compound & functional & remark & adsorption energy at the step's foot, from the free atom (negative if bound) [eV] \\
\hline
a single Cu adatom at an A step (with a square microfacet), with Ti in every second site of its edge, of Cu(111) & r2SCAN+rVV10 & this method missed its lab check on metal adatoms; the added element's arrangement is assumed & -3.872 \\
single Ir adatom at a B-type step on Ir(111) with Ru in every other edge site & GGA-PBEsol & the same calculation in r2SCAN+rVV10 missed its lab check on metal adatoms; the added element's arrangement is assumed & -7.445 \\
lone Pt adatom at a B-type step edge on the Pt(111) surface & r2SCAN+rVV10 & this method missed its lab check on metal adatoms; the slab's magnetism may be an artefact & -5.567 \\
a single Mo adatom at a B step (with a triangular microfacet) of Rh(111) & r2SCAN+rVV10 & this method missed its lab check on metal adatoms; the adatom is metastable, as it's lower once it enters or rearranges the surface; the slab's magnetism may be an artefact & -5.522 \\
one adsorbed Mo atom at a step along the close-packed direction of Mo(110) with an alternating Mo–Ru edge & RPBE & the same calculation in r2SCAN+rVV10 missed its lab check on metal adatoms; the added element's arrangement is assumed & -5.095 \\
a single Cu adatom at a B step (with a triangular microfacet) of Al(111) & r2SCAN+rVV10 & this method missed its lab check on metal adatoms & -3.985 \\
single Cu adatom at an A step (with a square microfacet) of fcc Co(111) & RPBE & the same calculation in r2SCAN+rVV10 missed its lab check on metal adatoms & -3.077 \\
single ruthenium adatom at a B step with a triangular microfacet on Ru(0001), with Ti in every third edge site & RPBE & the same calculation in r2SCAN+rVV10 missed its lab check on metal adatoms; the adatom is metastable, as it's lower once it enters or rearranges the surface; functionals disagree on its spin; the added element's arrangement is assumed & -5.215 \\
lone Ni adatom at a B-type step edge on the Ni(111) surface & r2SCAN+rVV10 & this method missed its lab check on metal adatoms & -4.336 \\
single silver adatom at a close-packed step of W(110) & GGA-PBEsol & the same calculation in r2SCAN+rVV10 missed its lab check on metal adatoms & -3.519 \\
single molybdenum adatom at a close-packed step of Ta(110) & RPBE & the same calculation in r2SCAN+rVV10 missed its lab check on metal adatoms & -5.506 \\